First-principles data

| Formula | System | Method | Remark | Smallest-magnitude principal value of the ⁴³Ca hyperfine tensor [MHz] | Intermediate-magnitude principal value of the ⁴³Ca hyperfine tensor [MHz] | ⁴³Ca hyperfine tensor eigenvalue of largest absolute value [MHz] |
|---|---|---|---|---|---|---|
| beta-gallium oxide | calcium atom occupying a gallium lattice site complexed with an iron atom occupying a gallium lattice site, charge +1, spin 3/2, on the Ga site with 6 O at a mean 2.00 Å and the Ga site with 6 O at a mean 2.00 Å, about C1 symmetry, nucleus: Ca with 6 O at 2.14 to 2.35 Å, part of the defect, 3.13 Å from the atom with the most spin | DFT-HSE06 | the ground state is unsure; the isotropic part lacks core polarization | -1.56 | -1.69 | -3.11 |